DFT results

When GaEt3 adsorbed on bare Cu2O(111) (coverage 0.81 per nm², intact) is calculated with r2SCAN+rVV10 (remark: partly dissociated, with a bond stretched by over 18%; at best metastable, as a reacted form is lower in r2SCAN+rVV10), the E_def,surf is 0.73 eV, the adsorbate strain energy (distortion/interaction analysis) is 1.75 eV, the ΔE_int of the deformed adsorbate and slab is -4.52 eV and the non-local van der Waals contribution to the adsorption energy is -0.69 eV.
When a lithium dopant on a boron site in zinc-blende BP (F-43m) is calculated with hybrid DFT (HSE06) (remark: unreliable, as a larger cell changes the relaxation energy greatly), the relaxation energy for hole capture in charge state -2 is 0.16 eV and the ⟨ħω⟩ (h⁺ capture, initial q = -2) is 81 meV.
When a Ga atom (bonded to 4 O; 3.14 Å from the defect) at interstitial H (charge -1; as H on metal; nearest metals Zn at 1.7 Å, Zn at 1.8 Å, Ga at 3.0 Å, Ga at 3.1 Å and Ga at 3.1 Å) in amorphous Ga-Zn-O with Ga:Zn = 1:1 is calculated with DFT (r2SCAN) (remark: such values missed their lab check; a learned potential made the glass; usually not the lowest form at this charge; the sign means little, as η is near 1), the quadrupole interaction constant C_Q of the ⁷¹Ga nucleus is -18.8 MHz and the electric field gradient asymmetry parameter is 0.91.
When Si on Hf's site next to Ta on Hf's site in HfO2 (Pca21) (charge +1, C1 symmetry, local vibrational mode: the 2nd highest of 3, mainly a stretch of O-Si) is calculated with PBEsol at r2SCAN's lattice (remark: its lab check passed, but had no case like this; the structure may be metastable in r2SCAN), the harmonic wavenumber ν̃ is 828 cm⁻¹.
When an yttrium dopant on an aluminum site complexed with a carbon dopant on an oxygen site in alpha-Al2O3 (R-3c) (q = 0, S = 1, approximate C1 symmetry) is calculated with hybrid DFT (HSE06), the N↑ − N↓ summed over all Al atoms is 0.12 electrons, the N↑ − N↓ summed over all C atoms is 1.48 electrons, the N↑ − N↓ summed over all O atoms is 0.33 electrons and the N↑ − N↓ summed over all Y atoms is 0.07 electrons.
When an O atom (bonded to 2 Ga and 1 Zn; 3.46 Å from the defect) at an O vacancy with one H 3.4 Å away (charge +1; as H on metal; the missing O was bonded to 2 Ga and 1 Zn; the metals nearest to the vacant site are Ga at 1.7 Å, Ga at 2.0 Å, Zn at 2.1 Å, Ga at 3.3 Å and Zn at 3.4 Å) in amorphous Ga-Zn-O with Ga:Zn = 2:1 is calculated with DFT (r2SCAN) (remark: such values missed their lab check; a learned potential made the glass), the ¹⁷O quadrupolar coupling constant C_Q is 5.53 MHz and the electric field gradient asymmetry parameter is 0.48.
We ran PBEsol ΔSCF on r2SCAN+rVV10 geometries on a Cl atom (bonded to 4 Cu of the surface) of reacted Si2Cl6 (split into Cl5Si2 (on Cu) and Cl (on Cu)) on clean (100) surface of copper (surface coverage 0.99 nm⁻²) (remark: its lab check passed, but had no case like this; other products may be lower) and found that its binding energy of the Cl 2p3/2 photoemission line (zero at the Fermi level, calibrated using one measured line) is 198.73 eV.
When a Zn atom (with a share of the trapped electrons; neighbours O at 2.01, 2.03 and 2.04 Å; nearest metal Zn at 2.66 Å; 1.55 Å from the defect) at an O vacancy (charge 0; the missing O was bonded to 2 In and 2 Zn; nearest metals Zn at 1.6 Å, Zn at 1.7 Å, In at 2.0 Å, In at 2.3 Å and Ga at 3.3 Å) in non-crystalline In–Ga–Zn oxide with [In]:[Ga]:[Zn] = 5:1:3 is calculated with LAK ΔSCF on r2SCAN geometries (remark: not checked against measurements; a learned potential made the glass; the structure isn't a minimum in HSE06), the Zn 2p chemical shift in binding energy, referenced to the average of all Zn sites in the defect-free film is 0.47 eV.